First-principles data

O vacancy with added N near the amorphous Al2O3/amorphous InGaZnO4 interface, 2.5 Å into the amorphous InGaZnO4 from interface 2
functional: TASK
remark: one site in one model; the defect moves or rebonds away from this site; includes a wider rearrangement of the stack; an unsure charge correction; the same calculation in HSE06 missed its lab check
thermodynamic charge-state transition energy (+4/-1) measured from the valence band top of amorphous InGaZnO4: 1.06 eV

hydroxylated MgO(111), with 13.1 bridging OH per nm², band of the Hf-O stretch of O bonded to Hf and three Mg (mixed with the Mg-O stretch of O bonded to Hf and three Mg; skeletal bend at Mg bonded to six O; one mode per cell) at the reacting site after the step O-H* + HfCl4 → O-HfCl3* + HCl, 0.9 nm² cell
functional: GGA-PBEsol
remark: the product may have lower forms
mean internuclear distance r of the bonds taking part in the stretch: 1.929 Å

polar orthorhombic (Pca21) HfO2 with Si on 3.12% of the cation sites and Ce on 3.12% of the cation sites, stress-free, one quasi-random Hf30SiCeO64 cell, uniform polarization reversal through the tetragonal structure
functional: DFT-LDA
remark: not checked against measurements; the tetragonal structure is distorted
activation barrier for ferroelectric switching: 44.4 meV per formula unit
end-point energy difference of the switching path (final minus initial) at fixed dopant arrangement: -6.3 meV per formula unit
half of the polarisation reversal 2P_s along the c-axis: 51.6 μC cm⁻²

amorphous ternary oxide containing gallium and zinc in a mole ratio of 1 to 2, O atom (bonded to 1 Ga and 2 Zn; 3.36 Å from the defect) at an O vacancy holding one H (charge -1; as H on metal; the missing O was bonded to 2 Ga and 1 Zn; nearest metals Zn at 1.8 Å, Ga at 1.9 Å, Ga at 2.1 Å, Zn at 2.7 Å and Ga at 3.4 Å)
functional: r2SCAN meta-GGA
remark: such values missed their lab check; a learned potential made the glass; metals trap two of the electrons, and in HSE06 such forms are almost never as stable as charge +1
¹⁷O QCC (C_Q): 5.36 MHz
asymmetry parameter η of the electric field gradient tensor: 0.38